Relaxed structures from a DFT study of W on Si's site at the perfect 60° dislocation in Si (Fd-3m)

They can include metastable forms and reference structures, such as a clean host or a free molecule. Learned potentials proposed many of the starting structures, and made any amorphous part.

The defect in the dipole's cell (Si575W, charge +1, net moment 1.2 μB), relaxed in r2SCAN:
576
Lattice="18.2425 -18.9558 -1.0481 21.6862 18.9558 0.6063 0 0 15.3992" pbc="T T T"
Si 23.968 -0.386 -0.219
Si 17.637 -2.764 -0.062
Si 19.81 -16.197 0.013
Si 22.099 -15.399 0.025
Si 15.484 -3.603 0.005
Si 22.144 -3.54 -0.033
Si 24.37 -2.732 -0.015
Si 15.446 -15.437 0.061
Si 15.62 -13.088 0.134
Si 22.27 -13.03 0.075
Si 17.83 -12.252 0.088
Si 24.546 -12.266 0.115
Si 17.89 -9.891 0.107
Si 24.601 -9.87 0.113
Si 20.105 -9.08 0.083
Si 13.501 -6.846 0.145
Si 20.066 -6.713 0.051
Si 26.867 -6.641 0.133
Si 15.644 -5.958 0.086
Si 22.283 -5.91 0.052
Si 11.304 -3.182 0.142
Si 13.531 -9.168 0.174
Si 26.86 -9.071 0.175
Si 29.138 -5.798 0.23
Si 29.195 -3.35 0.214
Si 11.332 -9.908 0.339
Si 10.897 -0.934 0.331
Si 31.603 -2.66 0.427
Si 9.133 -6.15 0.478
Si 38.786 -0.421 0.52
Si 32.213 -0.329 0.497
Si 34.49 0.384 0.54
Si 6.919 -6.795 0.598
Si 9.15 -3.864 0.59
Si 34.91 2.719 0.726
Si 4.998 -2.744 0.758
Si 30.766 3.799 0.911
Si 33.003 6.736 0.879
Si 5.435 -0.408 0.973
Si 7.71 0.31 1.042
Si 1.136 0.416 0.977
Si 30.787 6.092 1.001
Si 8.396 2.62 1.137
Si 28.602 9.853 1.126
Si 28.644 3.003 1.262
Si 10.839 3.286 1.343
Si 10.839 5.74 1.3
Si 26.452 6.782 1.276
Si 13.09 9.053 1.324
Si 26.407 9.11 1.274
Si 24.305 13.075 1.344
Si 24.443 3.601 1.42
Si 17.673 5.91 1.426
Si 24.291 5.95 1.359
Si 13.093 6.628 1.361
Si 19.883 6.712 1.417
Si 19.835 9.076 1.396
Si 15.345 9.856 1.38
Si 22.044 9.887 1.364
Si 15.398 12.249 1.388
Si 22.098 12.246 1.394
Si 17.669 13.019 1.42
Si 24.464 15.425 1.423
Si 29.234 0.774 1.496
Si 15.621 2.721 1.49
Si 22.306 2.747 1.512
Si 17.829 3.544 1.502
Si 17.838 15.388 1.477
Si 20.119 16.192 1.481
Si 13.982 -0.461 1.672
Si 20.584 -0.41 1.698
Si 16.122 0.385 1.657
Si 22.776 0.412 1.686
Si 27.279 -0.398 1.807
Si 18.736 -15.401 1.947
Si 18.773 -3.564 1.878
Si 14.383 -2.811 1.923
Si 20.964 -2.757 1.865
Si 16.495 -16.24 1.969
Si 18.918 -13.041 2.004
Si 21.16 -12.239 1.999
Si 21.22 -9.87 2.009
Si 16.799 -9.097 2.038
Si 23.46 -9.082 2.027
Si 16.748 -6.743 2.011
Si 23.43 -6.702 1.991
Si 18.935 -5.925 1.967
Si 25.669 -5.896 2.035
Si 12.37 -3.913 2.047
Si 25.569 -3.515 1.954
Si 14.576 -12.262 2.071
Si 14.615 -9.926 2.097
Si 27.978 -9.925 2.121
Si 12.44 -6.196 2.121
Si 27.84 -2.699 2.065
Si 30.255 -6.653 2.175
Si 10.237 -9.174 2.3
Si 32.54 -5.907 2.276
Si 32.686 -3.528 2.337
Si 10.235 -6.873 2.365
Si 35.012 -2.775 2.377
Si 31.346 0.667 2.446
Si 5.872 -5.967 2.544
Si 8.134 -2.953 2.549
Si 35.499 -0.441 2.462
Si 37.762 0.376 2.468
Si 5.946 -3.639 2.651
Si 33.971 3.616 2.685
Si 10.851 -0.9 2.777
Si 31.775 2.943 2.785
Si 34.059 5.942 2.779
Si 2.183 -0.389 2.904
Si 4.473 0.408 2.94
Si 8.572 -0.67 2.962
Si 4.945 2.745 2.999
Si 29.71 6.819 2.966
Si 29.697 9.122 3.029
Si 7.294 3.466 3.063
Si 7.416 5.857 3.098
Si 27.55 6.02 3.19
Si 9.707 6.595 3.203
Si 11.973 9.879 3.242
Si 25.315 9.925 3.193
Si 25.352 12.256 3.246
Si 12.146 2.62 3.322
Si 25.548 2.803 3.349
Si 27.65 3.687 3.269
Si 14.282 5.872 3.307
Si 21.005 5.919 3.342
Si 16.515 6.687 3.339
Si 23.186 6.737 3.285
Si 16.481 9.066 3.312
Si 23.136 9.091 3.277
Si 18.717 9.861 3.321
Si 18.776 12.229 3.341
Si 21.012 13.04 3.327
Si 18.991 2.745 3.445
Si 14.392 3.489 3.379
Si 21.171 3.558 3.419
Si 21.193 15.399 3.396
Si 23.435 16.23 3.372
Si 12.696 0.302 3.501
Si 17.242 -0.423 3.617
Si 19.412 0.401 3.598
Si 26.082 0.497 3.631
Si 23.928 -0.399 3.658
Si 15.498 -3.602 3.849
Si 22.125 -3.554 3.816
Si 17.648 -2.767 3.792
Si 24.345 -2.745 3.841
Si 19.806 -16.195 3.865
Si 15.464 -15.435 3.914
Si 22.092 -15.395 3.875
Si 22.264 -13.029 3.924
Si 17.837 -12.253 3.94
Si 20.104 -9.085 3.933
Si 20.059 -6.719 3.899
Si 15.65 -5.957 3.941
Si 22.274 -5.923 3.902
Si 11.229 -3.001 3.855
Si 15.628 -13.08 3.979
Si 24.54 -12.268 3.964
Si 17.891 -9.891 3.958
Si 24.593 -9.875 3.963
Si 26.852 -9.082 4.027
Si 13.52 -6.874 4.049
Si 26.851 -6.658 3.987
Si 29.124 -3.351 4.048
Si 13.547 -9.185 4.054
Si 29.112 -5.793 4.067
Si 11.34 -9.908 4.197
Si 31.547 -2.674 4.24
Si 9.144 -6.101 4.316
Si 6.928 -6.758 4.441
Si 9.144 -3.802 4.415
Si 32.164 -0.354 4.351
Si 38.799 -0.428 4.385
Si 34.463 0.391 4.387
Si 5.022 -2.746 4.623
Si 34.928 2.728 4.583
Si 33.014 6.74 4.737
Si 1.126 0.419 4.827
Si 30.804 3.784 4.771
Si 5.531 -0.42 4.864
Si 30.799 6.081 4.856
Si 7.877 0.289 4.979
Si 8.427 2.625 4.998
Si 28.602 9.89 4.973
Si 26.424 6.851 5.076
Si 26.396 9.165 5.096
Si 28.709 2.969 5.243
Si 10.854 3.293 5.202
Si 10.845 5.743 5.156
Si 24.29 5.949 5.199
Si 13.098 6.625 5.218
Si 13.094 9.045 5.185
Si 19.833 9.076 5.243
Si 15.35 9.844 5.238
Si 22.04 9.898 5.202
Si 22.097 12.256 5.24
Si 24.31 13.076 5.191
Si 15.606 2.72 5.334
Si 17.818 3.538 5.346
Si 24.439 3.59 5.266
Si 17.667 5.907 5.274
Si 19.877 6.71 5.261
Si 15.407 12.232 5.252
Si 17.675 13.009 5.277
Si 17.853 15.374 5.341
Si 24.477 15.428 5.28
Si 20.127 16.186 5.338
Si 22.294 2.753 5.352
Si 13.855 -0.504 5.494
Si 20.554 -0.415 5.542
Si 16.024 0.374 5.488
Si 22.716 0.412 5.526
Si 27.26 -0.324 5.631
Si 18.771 -3.571 5.733
Si 20.956 -2.761 5.718
Si 16.501 -16.235 5.829
Si 18.742 -15.403 5.805
Si 23.424 -6.704 5.844
Si 18.939 -5.93 5.821
Si 12.3 -3.74 5.811
Si 25.553 -3.509 5.809
Si 14.389 -2.812 5.762
Si 18.919 -13.042 5.86
Si 14.59 -12.278 5.927
Si 21.161 -12.241 5.854
Si 21.217 -9.872 5.862
Si 16.803 -9.097 5.89
Si 23.457 -9.085 5.88
Si 16.753 -6.742 5.864
Si 12.395 -6.065 5.938
Si 25.66 -5.893 5.888
Si 27.8 -2.643 5.889
Si 14.631 -9.952 5.958
Si 27.976 -9.922 5.973
Si 30.24 -6.629 6.021
Si 10.243 -9.146 6.143
Si 32.53 -5.893 6.118
Si 10.229 -6.844 6.205
Si 32.657 -3.507 6.172
Si 34.999 -2.769 6.218
Si 35.488 -0.435 6.31
Si 37.76 0.38 6.319
Si 31.374 0.647 6.295
Si 5.89 -5.956 6.403
Si 8.197 -2.951 6.423
Si 29.09 0.893 6.372
Si 5.992 -3.626 6.515
Si 33.993 3.62 6.545
Si 31.805 2.938 6.644
Si 34.069 5.946 6.634
Si 2.158 -0.39 6.744
Si 4.431 0.417 6.755
Si 4.939 2.749 6.843
Si 29.705 6.852 6.801
Si 8.775 -0.725 6.919
Si 7.291 3.479 6.905
Si 7.413 5.865 6.945
Si 29.702 9.151 6.868
Si 27.563 3.902 7.033
Si 27.495 6.185 7.006
Si 25.316 9.94 7.04
Si 9.705 6.6 7.053
Si 23.172 6.769 7.107
Si 23.131 9.115 7.113
Si 11.967 9.894 7.09
Si 25.363 12.27 7.095
Si 12.151 2.589 7.182
Si 25.547 2.809 7.188
Si 14.393 3.477 7.236
Si 14.283 5.861 7.162
Si 21 5.922 7.186
Si 16.517 6.68 7.193
Si 16.484 9.059 7.169
Si 18.719 9.856 7.174
Si 18.777 12.224 7.199
Si 21.013 13.033 7.181
Si 23.425 16.226 7.22
Si 18.979 2.746 7.288
Si 21.156 3.559 7.258
Si 21.189 15.393 7.253
Si 17.227 -0.421 7.441
Si 12.764 0.277 7.425
Si 19.402 0.402 7.44
Si 25.95 0.454 7.439
Si 23.819 -0.4 7.494
Si 17.64 -2.762 7.64
Si 19.807 -16.2 7.725
Si 22.096 -15.402 7.732
Si 15.487 -3.599 7.707
Si 22.116 -3.557 7.67
Si 24.325 -2.734 7.693
Si 15.464 -15.44 7.777
Si 15.626 -13.088 7.842
Si 22.267 -13.033 7.779
Si 17.833 -12.254 7.795
Si 24.543 -12.27 7.819
Si 17.889 -9.893 7.812
Si 24.594 -9.874 7.817
Si 20.101 -9.086 7.787
Si 13.507 -6.835 7.846
Si 20.056 -6.722 7.755
Si 26.849 -6.647 7.838
Si 15.65 -5.952 7.788
Si 22.269 -5.923 7.756
Si 11.308 -3.178 7.843
Si 13.542 -9.153 7.876
Si 26.852 -9.075 7.878
Si 29.1 -5.756 7.914
Si 29.097 -3.296 7.887
Si 11.343 -9.883 8.041
Si 10.901 -0.93 8.03
Si 31.54 -2.65 8.085
Si 9.137 -6.142 8.181
Si 32.201 -0.342 8.22
Si 6.922 -6.783 8.301
Si 9.153 -3.857 8.291
Si 38.778 -0.422 8.254
Si 34.479 0.385 8.255
Si 34.931 2.72 8.442
Si 5.001 -2.746 8.459
Si 30.785 3.847 8.589
Si 33.02 6.767 8.579
Si 5.437 -0.41 8.673
Si 7.712 0.309 8.741
Si 1.132 0.412 8.695
Si 30.804 6.131 8.691
Si 29.027 0.95 8.829
Si 8.396 2.619 8.837
Si 28.601 9.868 8.832
Si 28.61 3.203 8.946
Si 26.396 6.89 8.943
Si 10.841 3.286 9.043
Si 24.382 3.671 9.038
Si 10.839 5.74 9.001
Si 24.257 6.006 9.026
Si 13.091 9.051 9.03
Si 26.382 9.19 8.961
Si 24.309 13.069 9.043
Si 17.675 5.908 9.127
Si 13.094 6.626 9.065
Si 19.884 6.711 9.114
Si 19.838 9.075 9.096
Si 15.347 9.853 9.086
Si 22.045 9.889 9.058
Si 15.398 12.247 9.1
Si 22.1 12.247 9.093
Si 17.67 13.017 9.127
Si 24.468 15.421 9.124
Si 15.622 2.72 9.192
Si 22.275 2.759 9.194
Si 17.829 3.543 9.202
Si 17.836 15.386 9.193
Si 20.118 16.189 9.191
Si 13.986 -0.459 9.375
Si 20.547 -0.406 9.414
Si 27.163 -0.265 9.392
Si 16.127 0.385 9.362
Si 22.721 0.421 9.411
Si 18.772 -3.566 9.584
Si 14.386 -2.809 9.626
Si 20.96 -2.753 9.575
Si 16.486 -16.243 9.692
Si 18.731 -15.403 9.659
Si 18.916 -13.041 9.712
Si 21.159 -12.237 9.704
Si 21.22 -9.867 9.713
Si 16.793 -9.103 9.741
Si 23.46 -9.075 9.731
Si 16.745 -6.747 9.715
Si 23.431 -6.692 9.694
Si 18.932 -5.927 9.673
Si 25.666 -5.872 9.738
Si 12.372 -3.909 9.749
Si 25.56 -3.481 9.657
Si 14.559 -12.273 9.773
Si 14.607 -9.936 9.799
Si 27.977 -9.921 9.821
Si 12.444 -6.191 9.823
Si 27.79 -2.577 9.754
Si 30.235 -6.621 9.861
Si 10.242 -9.162 10.003
Si 32.522 -5.879 9.969
Si 32.634 -3.491 10.027
Si 31.106 0.676 10.033
Si 10.239 -6.863 10.069
Si 34.976 -2.763 10.073
Si 5.873 -5.964 10.25
Si 35.422 -0.424 10.21
Si 37.715 0.379 10.192
Si 8.136 -2.951 10.251
Si 5.949 -3.638 10.354
Si 31.726 2.898 10.447
Si 33.929 3.594 10.38
Si 10.853 -0.898 10.476
Si 34.038 5.924 10.477
Si 2.192 -0.396 10.61
Si 4.479 0.406 10.643
Si 8.575 -0.668 10.662
Si 4.949 2.744 10.702
Si 29.714 6.831 10.663
Si 29.706 9.133 10.733
Si 7.296 3.466 10.765
Si 7.418 5.858 10.799
Si 27.535 3.917 10.869
Si 27.501 6.196 10.851
Si 9.708 6.598 10.903
Si 11.966 9.9 10.933
Si 25.311 9.936 10.914
Si 12.149 2.621 11.023
Si 25.463 2.956 10.954
Si 14.286 5.871 11.008
Si 21 5.923 11.044
Si 16.52 6.686 11.042
Si 23.176 6.753 10.982
Si 16.485 9.065 11.016
Si 23.131 9.102 10.978
Si 18.722 9.857 11.023
Si 18.78 12.226 11.045
Si 25.351 12.262 10.957
Si 21.018 13.033 11.031
Si 18.989 2.745 11.148
Si 14.396 3.488 11.082
Si 21.167 3.564 11.117
Si 21.197 15.392 11.101
Si 23.44 16.222 11.076
Si 12.698 0.303 11.203
Si 26.005 0.697 11.201
Si 17.238 -0.427 11.331
Si 19.406 0.401 11.32
Si 23.932 -0.354 11.372
Si 22.149 -3.527 11.525
Si 17.644 -2.772 11.497
Si 19.811 -16.196 11.567
Si 15.416 -15.443 11.621
Si 22.095 -15.393 11.576
Si 22.268 -13.026 11.625
Si 17.823 -12.256 11.643
Si 20.104 -9.078 11.636
Si 20.068 -6.709 11.602
Si 15.639 -5.971 11.644
Si 22.286 -5.901 11.606
Si 15.494 -3.611 11.553
Si 11.228 -2.999 11.556
Si 24.376 -2.699 11.56
Si 15.607 -13.089 11.683
Si 24.543 -12.263 11.664
Si 17.888 -9.893 11.66
Si 24.597 -9.868 11.663
Si 26.852 -9.071 11.725
Si 26.855 -6.644 11.683
Si 13.522 -9.213 11.755
Si 13.508 -6.895 11.751
Si 29.098 -5.756 11.754
Si 29.1 -3.303 11.754
Si 11.313 -9.952 11.895
Si 31.492 -2.629 11.931
Si 9.144 -6.099 12.019
Si 6.93 -6.76 12.145
Si 9.144 -3.801 12.117
Si 38.795 -0.428 12.081
Si 31.856 -0.266 12.101
Si 34.273 0.407 12.102
Si 5.024 -2.747 12.325
Si 34.862 2.713 12.292
Si 30.704 3.641 12.447
Si 32.961 6.682 12.432
Si 1.125 0.419 12.524
Si 30.745 5.974 12.545
Si 5.539 -0.421 12.564
Si 7.883 0.289 12.679
Si 8.431 2.626 12.698
Si 28.511 2.967 12.719
Si 28.604 9.887 12.679
Si 27.712 0.746 12.829
Si 26.424 6.858 12.818
Si 26.396 9.17 12.824
Si 10.856 3.295 12.902
Si 10.847 5.746 12.854
Si 24.28 5.98 12.904
Si 13.098 6.632 12.913
Si 13.092 9.057 12.875
Si 19.836 9.073 12.948
Si 15.347 9.857 12.932
Si 22.046 9.888 12.916
Si 15.399 12.249 12.942
Si 22.101 12.247 12.947
Si 24.313 13.067 12.906
Si 15.611 2.719 13.039
Si 24.424 3.636 12.952
Si 17.671 5.905 12.979
Si 19.882 6.708 12.97
Si 17.671 13.015 12.971
Si 17.837 15.381 13.03
Si 24.481 15.421 12.986
Si 20.118 16.186 13.032
Si 22.295 2.767 13.057
Si 17.825 3.537 13.054
Si 13.85 -0.507 13.197
Si 16.019 0.372 13.195
Si 20.582 -0.407 13.261
Si 22.751 0.433 13.252
Si 18.776 -3.571 13.434
Si 20.964 -2.755 13.423
Si 16.489 -16.234 13.518
Si 18.735 -15.4 13.498
Si 23.456 -6.67 13.544
Si 18.935 -5.933 13.521
Si 12.296 -3.748 13.511
Si 25.646 -3.429 13.515
Si 14.384 -2.817 13.462
Si 18.921 -13.037 13.556
Si 14.536 -12.322 13.626
Si 21.164 -12.231 13.552
Si 21.229 -9.858 13.561
Si 16.784 -9.116 13.589
Si 23.472 -9.061 13.579
Si 16.747 -6.755 13.564
Si 12.389 -6.074 13.637
Si 25.699 -5.836 13.585
Si 14.605 -9.986 13.657
Si 27.979 -9.917 13.667
Si 30.243 -6.62 13.7
Si 27.936 -2.548 13.678
Si 10.236 -9.165 13.84
Si 32.528 -5.872 13.809
Si 10.224 -6.859 13.904
Si 32.646 -3.479 13.853
Si 34.988 -2.757 13.907
Si 35.44 -0.417 13.967
Si 37.732 0.384 13.996
Si 5.889 -5.958 14.105
Si 8.195 -2.951 14.124
Si 5.991 -3.628 14.217
Si 30.854 0.495 14.167
Si 33.838 3.52 14.246
Si 34.003 5.866 14.331
Si 2.166 -0.39 14.435
Si 31.613 2.768 14.368
Si 4.437 0.418 14.45
Si 4.946 2.75 14.541
Si 29.71 6.812 14.496
Si 8.773 -0.726 14.62
Si 7.295 3.481 14.604
Si 7.417 5.868 14.642
Si 29.7 9.119 14.565
Si 27.606 3.769 14.73
Si 27.527 6.079 14.71
W 28.445 -0.35 14.773
Si 9.707 6.604 14.75
Si 23.189 6.749 14.842
Si 23.139 9.099 14.833
Si 11.968 9.902 14.781
Si 25.326 9.919 14.773
Si 25.367 12.254 14.813
Si 12.15 2.589 14.881
Si 25.527 2.833 14.884
Si 14.392 3.479 14.934
Si 14.281 5.864 14.859
Si 21.009 5.921 14.898
Si 16.515 6.683 14.891
Si 16.481 9.063 14.863
Si 18.717 9.857 14.873
Si 18.774 12.225 14.892
Si 21.011 13.031 14.88
Si 21.187 15.391 14.945
Si 23.423 16.227 14.917
Si 18.994 2.746 14.998
Si 21.176 3.56 14.976
Si 17.231 -0.422 15.142
Si 12.757 0.276 15.124
Si 19.409 0.4 15.144
Si 26.123 0.52 15.091
